Calculated properties

Compound; Space group; Case; Functional; Remark; Result
α-quartz SiO2(0001) with 9.7 geminal silanols per nm²; -; "surface O atom (bonded to Si; accepting 2 H bonds from O; 0.2 Å below the adsorbate-free surface's top heavy atom) beside reacted Al(NMe2)3 (turned into C6H20AlN3 (with H2 from the slab, on O)), coverage 0.70 per nm²"; r2SCAN on r2SCAN+rVV10 geometries; other products may be lower; "ground-state partial charge on O from Bader analysis -1.52 e; Bader charge on O in the core-hole state, including the charge of the hole -0.85 e"
free-standing (101) slab of polar orthorhombic (Pca21) HfO2 with 8 cation layers; -; polar axis along c, 1×2 cell, F⁻ adsorption on the positive face and F-for-O substitution on the negative face, 3 of each per 73 Å² cell; one-shot HSE06 on r2SCAN+rVV10 orbitals and geometries; "not checked against measurements; the bare film is only metastable"; ΔIP vs. bare film (bulk VBM reference, mean of both surfaces) 1.01 eV
bare wurtzite ZnO(10-10); -; ordered monolayer of the sulfonic acid C10H5F17O3S (R-SO3H → RSO3* + H*, R = 1H,1H,2H,2H-perfluorodecyl, H* on a surface anion), 2.98 molecules per nm², 1 per cell; BEEF-vdW on rev-vdW-DF2 geometries; not checked against measurements; average reaction energy per adsorbate (uncoated surface and gas as reference, negative = favourable) -3.52 eV
corundum (Al2O3); -; H–Hf complex (H_i–Hf_Al), total spin moment of 1 μB in the +1 charge state and 0 μB in the 0 charge state; DD-r2SCAN; "one charge is never the lowest (negative U); such values missed their lab check"; "full width at half maximum of the emission band at 0 K for electron capture at charge +1 0.79 eV; PL FWHM (0 K, hole capture, initial charge 0) 0.78 eV"
silicon (100) (clean p(2×2) asymmetric-dimer starting surface, HF uptake 1.7 nm⁻²); -; recoil ejection of SiF from the surface, 8.453 eV center-of-mass recoil of SiF along the outward normal, with its Si atom 1.50 Å below the highest atom and 3 Si-Si bonds to the substrate, cell area 1.18 nm², T = 0 K, one trajectory; r2SCAN molecular dynamics; -; "force on the SiF group directed back towards the surface at 101.8 fs 0.76 eV/Å; force on the SiF group directed back towards the surface at 127.3 fs 0.46 eV/Å; force on the SiF group directed back towards the surface at 157.3 fs 0.25 eV/Å"
β-Si3N4; P63/m; Ge on Si's site next to P on Si's site, charge 0, spin 1/2, about C1 symmetry; r2SCAN on HSE06 geometries; this charge is never the stable one; "total spin-up minus spin-down population of the Ge atoms 0.37 electrons; total spin-up minus spin-down population of the N atoms 0.46 electrons; total spin-up minus spin-down population of the P atoms 0.05 electrons; total spin-up minus spin-down population of the Si atoms 0.11 electrons"
clean Si(001)-2×1 terminated by a monolayer of As; -; neutral Al atom on Si's site, 2.36 nm² slab cell; HSE06-D3(BJ)//r2SCAN+rVV10; "r2SCAN+rVV10 missed its lab check; its electronic state is in doubt"; "ΔE_seg (L9 → L2), <0 favourable -0.86 eV; segregation energy from the ninth to the third atomic layer (between the dimer rows), negative if favourable -0.35 eV; segregation energy from the ninth to the fourth atomic layer (between the dimer rows), negative if favourable -0.17 eV; ΔE_seg (L9 → L4, sub-dimer-row site), <0 favourable 0.16 eV; ΔE_seg (L9 → L6), <0 favourable -0.03 eV"
indium aluminum phosphide InAl3P4; P-43m, no. 215; Cd incorporated on the Al sublattice, chemically ordered alloy; DFT-HSE06; not checked against measurements; "highest stable charge state 1 e; minimum stable charge state -1 e"
am-Ga2O3; -; "O atom (bonded to 3 Ga; 3.01 Å from the defect) at an O vacancy (charge 0; the missing O was bonded to 3 Ga; nearest metals Ga at 1.4 Å, Ga at 1.5 Å, Ga at 2.8 Å, Ga at 3.2 Å and Ga at 3.3 Å)"; HSE06 on r2SCAN geometries; "such values missed their lab check; a learned potential made the glass"; electric quadrupole coupling constant C_Q of the O-17 nucleus 4.46 MHz
otherwise adsorbate-free β2(2×4) GaAs(001); -; "reaction PH2* + H* → PH* + H2(g) (elimination from an adsorbed fragment; the group's H leaves with the other site's H) at a threefold atom at the trench's edge and the dimer atom that it bears (Ga-PH2 and As-H), 2.55 nm² slab cell"; HSE06-D3(BJ)//r2SCAN+rVV10; not checked against measurements; activation energy barrier (Ea) 2.38 eV
one Sb adatom at the A step of Rh(111), the step with a square microfacet; -; -; transition-state theory on PBEsol; the same calculation in r2SCAN+rVV10 missed its lab check on barriers; "step-down hop rate per path at 25 °C 310 s⁻¹; step-down hop rate per path at 100 °C 29000 s⁻¹; step-down hop rate per path at 250 °C 5e+06 s⁻¹; step-down hop rate per path at 400 °C 8.8e+07 s⁻¹"
amorphous In-Ga-Zn oxide (In:Ga:Zn = 3:2:1); -; "Ga atom (bonded to 5 O; 3.54 Å from the defect) at an O vacancy (charge 0; the missing O was bonded to 1 In and 2 Ga; nearest metals Ga at 1.5 Å, In at 1.9 Å, Ga at 2.2 Å, Ga at 3.4 Å and Ga at 3.5 Å)"; LAK on r2SCAN geometries; "such values missed their lab check; a learned potential made the glass"; ⁷¹Ga NMR quadrupolar coupling parameter C_Q 12.3 MHz
aqueous conversion of [Ge(C4H4O6)(H2O)] (trigonal pyramidal, singlet, ligand bound by 1 alcohol O and 1 carboxyl O, protonated at alcohol O and carboxyl O) to [Ge(C4H4O6)(H2O)2] (seesaw, singlet, ligand bound by 1 alcohol O and 1 carboxyl O, protonated at alcohol O and carboxyl O); -; "balanced by liquid water; ligand, in any protonation state: L-tartrate"; ωB97M-V/SMD//B3LYP-D4 with 12 explicit outer waters and a learned potential's vibrations; "not checked against measurements; unsure by about 10 kJ/mol"; ΔG⦵ at 25 °C 10.0 kJ/mol
unmodified GaN (10-10) surface; -; ordered monolayer of the carboxylic acid C13H26O2 (R-COOH → RCOO* + H*, R = dodecyl, H* on a surface anion), Γ = 4.06 molecules nm⁻², 2/cell; rev-vdW-DF2; "this kind of calculation missed its lab check; such tilts were far too large"; average chain tilt angle with respect to the surface normal 46.5 degrees
the aqueous oxidation of the Si-H bond of SiH(NH2)2-H (a cluster model of hydrogen-rich nitride or polysilazane) by H2O2; -; 3 further explicit waters, etchant at 1 mol/L, multistep oxidation; ωB97M-V/C-PCM//B3LYP-D4; "this method missed its lab check; the change with temperature is unreliable"; log10 of the per-bond transition state theory rate in s⁻¹ at 80 °C in 1 M etchant 0.9
amorphous In-Zn-O with In:Zn = 1:2; -; "O atom (bonded to 3 Zn; 1.52 Å from the defect) at interstitial H (charge +1; as a hydroxyl; nearest metals Zn at 2.3 Å, Zn at 2.4 Å, Zn at 2.6 Å, Zn at 2.6 Å and Zn at 2.6 Å)"; DFT-r2SCAN; "such values missed their lab check; a learned potential made the glass"; "electric quadrupole coupling constant C_Q of the O-17 nucleus 3.01 MHz; quadrupole asymmetry parameter η 0.32"
amorphous In-Ga-Zn-O (In:Ga:Zn = 1:4:1); -; "Ga atom (bonded to 4 O; 3.60 Å from the defect) at an O vacancy holding two H (charge 0; as two H on metals; the missing O was bonded to 1 In, 1 Ga and 1 Zn; nearest metals Ga at 1.7 Å, Zn at 2.1 Å, In at 2.3 Å, Ga at 3.3 Å and Ga at 3.7 Å)"; DFT-r2SCAN; "such values missed their lab check; a learned potential made the glass"; "⁷¹Ga NMR quadrupolar coupling parameter C_Q -15.1 MHz; quadrupole asymmetry parameter η 0.59"
SiC; P63mc, no. 186; Si-site P at the Si-core 90° partial (Shockley type, basal plane), 4H polytype, Burgers vector 1/3⟨1-100⟩, line along ⟨11-20⟩, glide plane (0001), core structure: glide set, with the single-period reconstruction, one defect per 12.3 Å of line; dielectric-dependent r2SCAN hybrid on r2SCAN geometries; the same calculation in r2SCAN missed its lab check in Si; Eb to the dislocation (q = +1, Eb > 0 attractive) 0.61 eV
amorphous In-Ga-O with In:Ga = 2:1; -; O atom (bonded to 1 In and 2 Ga at 1.85 to 2.18 Å), pristine structure from quench run 8; HSE06 on r2SCAN geometries; "such values missed their lab check; a learned potential made the glass"; electric quadrupole coupling constant C_Q of the O-17 nucleus 7.08 MHz
bixbyite In2O3; Ia-3, no. 206; Mo incorporated on the In sublattice, charge +2, spin 1/2, on the In site with 6 O at a mean 2.19 Å, about C2 symmetry, nucleus: In with 6 O at 2.10 to 2.30 Å, 3.87 Å from the atom with the most spin, mean of 2 alike; PBEsol on HSE06 geometries; the isotropic part lacks core polarization; "isotropic part of the ¹¹⁵In hyperfine interaction 76.5 MHz; axial component of the ¹¹⁵In hyperfine tensor, (A∥ − a_iso)/2 0.89 MHz"
Ni2Al3; P-3m1; Ge on Al's site, the lowest of the inequivalent sites, rich limits set by the pure elements or spontaneous vacancies, ignoring other compounds; DFT-r2SCAN; not checked against measurements; "Ge impurity formation energy in the Ni-rich limit, referenced to bulk Ge -0.59 eV; Ge impurity formation energy in the Al-rich limit, referenced to bulk Ge 0.48 eV"
a single Re adatom on Mo(110), with half a layer of O in threefold hollows (2×1); -; including any reaction with the surface; RPBE; "the same calculation in r2SCAN+rVV10 missed its lab check; it reacts with the surface, and a lower structure may well be missing"; binding energy relative to the free atom (positive = bound) 4.26 eV
niobium replacing one titanium atom 4.6 Å below the C54 TiSi2(131) surface terminated by silicon and titanium; -; axes chosen so that a < b < c; BEEF-vdW on rescaled rev-vdW-DF2 geometries; the same calculation in rev-vdW-DF2 missed its lab check on pure metals; substitutional formation energy E_form (Nb supplied by solid niobium, Ti removed to solid titanium) -0.03 eV
Mo(NH3)(PF3)* → Mo(PF3)* + NH3* on the Mo/N-terminated β-Mo2N(001) surface; -; -; harmonic transition-state theory on optB88-vdW//rev-vdW-DF2; "the same calculation in rev-vdW-DF2 missed its lab check on barriers; the program warned about an electronic state"; 300 °C reverse rate constant per site at unit coverages, log10(k/s⁻¹) 6.0